LAK on r²SCAN geometries predicts that an O atom (neighbours Zn at 2.02 Å (which has 4 O), Zn at 2.03 Å (4 O), In at 2.08 Å (4 O), In at 2.29 Å (6 O); 5.34 Å from the defect) at an O vacancy (charge +1; the missing O was bonded to 2 In and 2 Zn; nearest metals Zn at 2.1 Å, Zn at 2.2 Å, In at 2.3 Å, In at 2.6 Å and Zn at 3.3 Å) in amorphous ternary oxide containing indium and zinc in a mole ratio of 1 to 2 (remark: a learned potential made the glass; it may ionize in a larger cell; this form is never the stable one in HSE06) has a s-like net spin within the atom's PAW radius of 0.004 electrons and a p spin population ρ_p inside the atom's PAW sphere of 0.053 electrons.
r²SCAN predicts that an O atom (neighbours Ga at 1.87 Å (which has 3 O), In at 2.23 Å (5 O), In at 2.29 Å (6 O), In at 2.32 Å (6 O); 2.68 Å from the defect) at an O vacancy (charge +1; the missing O was bonded to 2 In, 1 Ga and 1 Zn; nearest metals Ga at 1.8 Å, In at 2.0 Å, Zn at 2.4 Å, In at 2.7 Å and In at 3.6 Å) in amorphous In-Ga-Zn oxide (In:Ga:Zn = 5:1:6) (remark: a learned potential made the glass; this form is never the stable one in HSE06) has a s-like net spin within the atom's PAW radius of 0.005 electrons and a p spin population ρ_p inside the atom's PAW sphere of 0.067 electrons.
LAK on r²SCAN geometries gives an In atom (neighbours O at 2.03, 2.05, 2.17, 2.21, 2.31 and 2.47 Å; nearest metal In at 3.07 Å; 4.82 Å from the defect) at an O vacancy (charge +1; the missing O was bonded to 2 In, 1 Ga and 1 Zn; nearest metals Ga at 2.0 Å, Zn at 2.5 Å, In at 2.7 Å, In at 3.1 Å and In at 3.6 Å) in amorphous In-Ga-Zn oxide (In:Ga:Zn = 3:2:1) (remark: a learned potential made the glass; it may ionize in a larger cell; this form is never the stable one in HSE06) a s-like net spin within the atom's PAW radius of 0.006 electrons, a p spin population ρ_p inside the atom's PAW sphere of 0.002 electrons and a d-projected spin population within the atomic PAW sphere of 0.000 electrons.
r²SCAN gives an H atom (neighbours Zn at 1.73 Å (which has 4 O), Zn at 2.00 Å (4 O); nearest O at 2.56 and 2.62 Å) with the most spin in its sphere at interstitial H (charge 0; as H on metal; nearest metals Zn at 1.7 Å, Zn at 2.0 Å, Ga at 3.0 Å, Ga at 3.1 Å and Ga at 3.1 Å) in amorphous ternary oxide containing gallium and zinc in a mole ratio of 1 to 1 (remark: a learned potential made the glass; this form is never the stable one in HSE06) a s-like net spin within the atom's PAW radius of 0.201 electrons.
r²SCAN gives a Zn atom (neighbours O at 1.95, 1.98, 2.01 and 2.34 Å; nearest metal Zn at 2.79 Å; 2.11 Å from the defect) at an O vacancy (charge +1; the missing O was bonded to 1 In and 3 Zn; nearest metals In at 1.9 Å, Zn at 2.0 Å, Zn at 2.1 Å, Zn at 2.3 Å and Zn at 3.4 Å) in amorphous ternary oxide containing indium and zinc in a mole ratio of 1 to 3 (remark: a learned potential made the glass; it may ionize in a larger cell; this form is never the stable one in HSE06) a s-like net spin within the atom's PAW radius of 0.009 electrons, a p spin population ρ_p inside the atom's PAW sphere of 0.008 electrons and a d-projected spin population within the atomic PAW sphere of 0.004 electrons.
r²SCAN gives a Ga atom (neighbours O at 1.88, 1.93 and 1.97 Å; H at 1.84 Å; nearest metal Ga at 2.93 Å; 1.84 Å from the defect) with the most spin in its sphere at an O vacancy holding one H (charge 0; as H on metal; the missing O was bonded to 2 Ga and 2 Zn; nearest metals Ga at 1.9 Å, Zn at 2.1 Å, Ga at 2.1 Å, Zn at 3.2 Å and Ga at 3.2 Å) in amorphous ternary oxide containing gallium and zinc in a mole ratio of 2 to 1 (remark: a learned potential made the glass; this form is never the stable one in HSE06) a s-like net spin within the atom's PAW radius of 0.118 electrons, a p spin population ρ_p inside the atom's PAW sphere of 0.104 electrons and a d-projected spin population within the atomic PAW sphere of 0.005 electrons.
LAK on r²SCAN geometries gives a Ga atom (neighbours O at 1.83, 1.85 and 1.86 Å; nearest metal Ga at 3.10 Å; 1.73 Å from the defect) with the most spin in its sphere at an O vacancy (charge +1; the missing O was bonded to 2 In and 1 Ga; nearest metals Ga at 1.7 Å, In at 2.1 Å, In at 2.4 Å, Ga at 3.4 Å and Zn at 3.5 Å) in amorphous oxide with a metal composition of In:Ga:Zn = 3:1:2 (remark: a learned potential made the glass; this form is never the stable one in HSE06) a s-like net spin within the atom's PAW radius of 0.092 electrons, a p spin population ρ_p inside the atom's PAW sphere of 0.092 electrons and a d-projected spin population within the atomic PAW sphere of 0.005 electrons.
HSE06 on r²SCAN geometries predicts that an In atom (neighbours O at 2.11, 2.13, 2.14, 2.15 and 2.16 Å; nearest metal Zn at 3.03 Å; 3.25 Å from the defect) at an O vacancy (charge +1; the missing O was bonded to 1 In, 1 Ga and 1 Zn; nearest metals Ga at 1.7 Å, In at 2.0 Å, Zn at 2.3 Å, In at 3.2 Å and Zn at 3.4 Å) in amorphous oxide with a metal composition of In:Ga:Zn = 4:2:3 (remark: a learned potential made the glass; this form is never the stable one in HSE06) has a s-like net spin within the atom's PAW radius of -0.001 electrons, a p spin population ρ_p inside the atom's PAW sphere of -0.001 electrons and a d-projected spin population within the atomic PAW sphere of 0.000 electrons.
LAK on r²SCAN geometries gives an O atom (neighbours Ga at 1.87 Å (which has 4 O), Ga at 1.87 Å (4 O), Ga at 2.00 Å (4 O); 4.96 Å from the defect) at an O vacancy holding one H (charge 0; as H on metal; the missing O was bonded to 1 In, 2 Ga and 1 Zn; nearest metals Ga at 1.8 Å, Zn at 2.1 Å, In at 2.3 Å, Ga at 2.5 Å and Ga at 3.5 Å) in amorphous oxide with a metal composition of In:Ga:Zn = 1:4:1 (remark: a learned potential made the glass; it may ionize in a larger cell; this form is never the stable one in HSE06) a s-like net spin within the atom's PAW radius of 0.014 electrons and a p spin population ρ_p inside the atom's PAW sphere of 0.037 electrons.
r²SCAN gives an O atom (neighbours Zn at 1.95 Å (which has 4 O), Ga at 1.97 Å (6 O), Zn at 2.03 Å (4 O), In at 2.24 Å (6 O); 2.54 Å from the defect) at interstitial H (charge 0; as H on metal; nearest metals Zn at 2.0 Å, Zn at 2.1 Å, Ga at 2.8 Å, Zn at 2.9 Å and Ga at 3.0 Å) in amorphous oxide with a metal composition of In:Ga:Zn = 2:2:1 (remark: a learned potential made the glass; this form is never the stable one in HSE06) a s-like net spin within the atom's PAW radius of 0.004 electrons and a p spin population ρ_p inside the atom's PAW sphere of 0.052 electrons.
HSE06 on r²SCAN geometries gives a Ga atom (neighbours O at 1.92, 1.94, 1.96, 2.01 and 2.02 Å; nearest metal Ga at 3.00 Å; 3.81 Å from the defect) at an O vacancy (charge +1; the missing O was bonded to 2 Ga and 1 Zn; nearest metals Ga at 1.6 Å, Ga at 1.7 Å, Zn at 2.2 Å, Ga at 2.9 Å and Ga at 3.2 Å) in amorphous ternary oxide containing gallium and zinc in a mole ratio of 5 to 1 (remark: a learned potential made the glass; this form is never the stable one in HSE06) a s-like net spin within the atom's PAW radius of 0.003 electrons, a p spin population ρ_p inside the atom's PAW sphere of 0.003 electrons and a d-projected spin population within the atomic PAW sphere of 0.001 electrons.
HSE06 on r²SCAN geometries gives an In atom (neighbours O at 2.14, 2.17, 2.19, 2.19, 2.20 and 2.32 Å; nearest metal Zn at 3.10 Å; 4.38 Å from the defect) at interstitial H (charge 0; as H on metal; nearest metals Zn at 1.7 Å, Zn at 1.9 Å, Zn at 2.5 Å, Zn at 3.1 Å and Zn at 3.1 Å) in amorphous ternary oxide containing indium and zinc in a mole ratio of 1 to 1 (remark: a learned potential made the glass; the structure isn't a minimum in HSE06; this form is never the stable one in HSE06) a s-like net spin within the atom's PAW radius of -0.001 electrons, a p spin population ρ_p inside the atom's PAW sphere of 0.000 electrons and a d-projected spin population within the atomic PAW sphere of 0.001 electrons.
r²SCAN gives an O atom (neighbours Ga at 1.91 Å (which has 4 O), Zn at 1.91 Å (4 O), In at 2.05 Å (3 O); 2.42 Å from the defect) at an O vacancy holding one H (charge 0; as H on metal; the missing O was bonded to 3 In and 1 Ga; nearest metals Ga at 1.9 Å, In at 2.3 Å, In at 2.5 Å, In at 2.8 Å and In at 2.9 Å) in low-density amorphous InGaZnO₄ (5.53 g/cm³) (remark: a learned potential made the glass; this form is never the stable one in HSE06) a s-like net spin within the atom's PAW radius of 0.004 electrons and a p spin population ρ_p inside the atom's PAW sphere of 0.070 electrons.
HSE06 on r²SCAN geometries predicts that an In atom (neighbours O at 2.10, 2.19, 2.24, 2.26 and 2.60 Å; nearest metal Ga at 2.99 Å; 2.18 Å from the defect) at an O vacancy holding one H (charge 0; as H on metal; the missing O was bonded to 1 In and 3 Ga; nearest metals Ga at 1.7 Å, In at 2.2 Å, Ga at 2.3 Å, Ga at 2.4 Å and Ga at 3.0 Å) in amorphous In-Ga-Zn oxide (In:Ga:Zn = 1:3:2) (remark: a learned potential made the glass; this form is never the stable one in HSE06) has a s-like net spin within the atom's PAW radius of 0.062 electrons, a p spin population ρ_p inside the atom's PAW sphere of 0.053 electrons and a d-projected spin population within the atomic PAW sphere of 0.012 electrons.
LAK on r²SCAN geometries predicts that a Ga atom (neighbours O at 1.82, 1.82 and 1.86 Å; nearest metal In at 2.82 Å; 1.54 Å from the defect) at an O vacancy (charge +1; the missing O was bonded to 1 In and 2 Ga; nearest metals Ga at 1.5 Å, Ga at 2.1 Å, In at 2.2 Å, Ga at 3.4 Å and Ga at 3.4 Å) in amorphous ternary oxide containing indium and gallium in a mole ratio of 1 to 2 (remark: a learned potential made the glass; this form is never the stable one in HSE06) has a s-like net spin within the atom's PAW radius of 0.043 electrons, a p spin population ρ_p inside the atom's PAW sphere of 0.083 electrons and a d-projected spin population within the atomic PAW sphere of 0.014 electrons.
r²SCAN predicts that a Ga atom (neighbours O at 1.88, 1.89, 1.90, 1.95 and 2.01 Å; nearest metal Ga at 2.83 Å; 4.64 Å from the defect) at interstitial H (charge 0; as a hydroxyl; nearest metals Ga at 2.1 Å, Ga at 2.4 Å, In at 2.7 Å, Ga at 2.7 Å and Ga at 3.3 Å) in amorphous ternary oxide containing indium and gallium in a mole ratio of 1 to 5 (remark: a learned potential made the glass; this form is never the stable one in HSE06) has a s-like net spin within the atom's PAW radius of 0.005 electrons, a p spin population ρ_p inside the atom's PAW sphere of 0.004 electrons and a d-projected spin population within the atomic PAW sphere of 0.002 electrons.
r²SCAN gives a Zn atom (neighbours O at 1.96, 1.98, 2.11 and 2.15 Å; nearest metal Ga at 3.11 Å; 2.25 Å from the defect) at an O vacancy (charge +1; the missing O was bonded to 1 In, 1 Ga and 1 Zn; nearest metals In at 1.9 Å, Zn at 2.3 Å, Ga at 2.6 Å, In at 3.0 Å and In at 3.2 Å) in amorphous oxide with a metal composition of In:Ga:Zn = 2:3:1 (remark: a learned potential made the glass; this form is never the stable one in HSE06) a s-like net spin within the atom's PAW radius of 0.002 electrons, a p spin population ρ_p inside the atom's PAW sphere of 0.002 electrons and a d-projected spin population within the atomic PAW sphere of 0.004 electrons.
r²SCAN gives an In atom (neighbours O at 2.06, 2.14, 2.15, 2.18, 2.27 and 2.43 Å; nearest metal Zn at 3.11 Å; 4.31 Å from the defect) at an O vacancy (charge +1; the missing O was bonded to 3 Ga; nearest metals Ga at 1.7 Å, Ga at 2.7 Å, Ga at 3.2 Å, Zn at 3.3 Å and Zn at 3.4 Å) in amorphous oxide with a metal composition of In:Ga:Zn = 1:2:1 (remark: a learned potential made the glass; this form is never the stable one in HSE06) a s-like net spin within the atom's PAW radius of 0.003 electrons, a p spin population ρ_p inside the atom's PAW sphere of 0.000 electrons and a d-projected spin population within the atomic PAW sphere of 0.000 electrons.
LAK on r²SCAN geometries gives an In atom (neighbours O at 2.11, 2.14, 2.21, 2.24, 2.31 and 2.40 Å; nearest metal Zn at 2.90 Å; 3.91 Å from the defect) at an O vacancy (charge +1; the missing O was bonded to 2 In and 2 Zn; nearest metals Zn at 2.0 Å, In at 2.1 Å, In at 2.3 Å, Zn at 2.4 Å and In at 3.2 Å) in amorphous oxide with a metal composition of In:Ga:Zn = 1:1:2 (remark: a learned potential made the glass; this form is never the stable one in HSE06) a s-like net spin within the atom's PAW radius of 0.003 electrons, a p spin population ρ_p inside the atom's PAW sphere of 0.000 electrons and a d-projected spin population within the atomic PAW sphere of 0.000 electrons.
r²SCAN predicts that a Zn atom (neighbours O at 1.90, 1.96 and 1.99 Å; nearest metal Zn at 2.64 Å; 1.96 Å from the defect) at an O vacancy (charge +1; the missing O was bonded to 4 Zn; nearest metals Zn at 1.9 Å, Zn at 2.0 Å, Zn at 2.8 Å, Zn at 2.9 Å and Zn at 3.2 Å) in amorphous oxide with a metal composition of In:Ga:Zn = 1:3:6 (remark: a learned potential made the glass; this form is never the stable one in HSE06) has a s-like net spin within the atom's PAW radius of 0.053 electrons, a p spin population ρ_p inside the atom's PAW sphere of 0.049 electrons and a d-projected spin population within the atomic PAW sphere of 0.012 electrons.
LAK on r²SCAN geometries predicts that an O atom (neighbours Zn at 1.93 Å (which has 4 O), Zn at 1.97 Å (4 O), Ga at 1.99 Å (3 O), Zn at 2.28 Å (5 O); 2.59 Å from the defect) at an O vacancy (charge +1; the missing O was bonded to 1 Ga and 2 Zn; nearest metals Ga at 1.7 Å, Zn at 2.0 Å, Zn at 2.3 Å, Ga at 3.2 Å and Ga at 3.5 Å) in amorphous Ga-Zn oxide (Ga:Zn = 1:2) (remark: a learned potential made the glass; this form is never the stable one in HSE06) has a s-like net spin within the atom's PAW radius of 0.007 electrons and a p spin population ρ_p inside the atom's PAW sphere of 0.064 electrons.
r²SCAN gives an In atom (neighbours O at 2.11, 2.13, 2.17, 2.22 and 2.24 Å; nearest metal Ga at 3.10 Å; 4.09 Å from the defect) at an O vacancy (charge +1; the missing O was bonded to 2 In and 2 Ga; nearest metals In at 1.8 Å, Ga at 2.0 Å, In at 2.3 Å, Ga at 2.8 Å and Ga at 3.4 Å) in amorphous In-Ga oxide (In:Ga = 2:1) (remark: a learned potential made the glass; it may ionize in a larger cell; this form is never the stable one in HSE06) a s-like net spin within the atom's PAW radius of 0.007 electrons, a p spin population ρ_p inside the atom's PAW sphere of 0.002 electrons and a d-projected spin population within the atomic PAW sphere of 0.000 electrons.
HSE06 on r²SCAN geometries gives a Ga atom (neighbours O at 1.82, 1.86 and 1.93 Å; nearest metal Ga at 2.78 Å; 1.76 Å from the defect) with the most spin in its sphere at an O vacancy (charge +1; the missing O was bonded to 2 Ga; nearest metals Ga at 1.8 Å, Ga at 1.9 Å, Ga at 2.6 Å, Ga at 3.6 Å and Ga at 3.6 Å) in Ga₂O₃ (amorphous) (remark: a learned potential made the glass; the structure isn't a minimum in HSE06; this form is never the stable one in HSE06) a s-like net spin within the atom's PAW radius of 0.110 electrons, a p spin population ρ_p inside the atom's PAW sphere of 0.124 electrons and a d-projected spin population within the atomic PAW sphere of 0.006 electrons.
r²SCAN gives an O atom (neighbours Ga at 1.87 Å (which has 3 O), Zn at 2.00 Å (4 O), Ga at 2.03 Å (5 O), In at 2.25 Å (5 O); 2.85 Å from the defect) at an O vacancy (charge +1; the missing O was bonded to 1 In, 1 Ga and 2 Zn; nearest metals Ga at 1.8 Å, In at 2.3 Å, Zn at 2.3 Å, Zn at 2.5 Å and Zn at 3.4 Å) in amorphous oxide with a metal composition of In:Ga:Zn = 4:1:1 (remark: a learned potential made the glass; it may ionize in a larger cell; this form is never the stable one in HSE06) a s-like net spin within the atom's PAW radius of 0.005 electrons and a p spin population ρ_p inside the atom's PAW sphere of 0.048 electrons.